Simulation summary

formula & symmetry & case & experimental value & method & result \\
\hline
S & P3121 & +2.25% biaxial strain in the (0001) plane, other dimensions held & unstrained S (Fddd): band gap = 2.5 eV & GW (G0W0 from PBEsol) & computed band gap 3.2 eV \\
Ba3TaTi2O9 & P4/mmm & -3% uniaxial strain along [100] & - & revPBE & net magnetic moment 0.0 μB per atom \\